With DFT-r2SCAN, we obtain for intermetallic Pt₄Ga₃ (P4/mmm) a net magnetic moment of 0.00 μB per atom.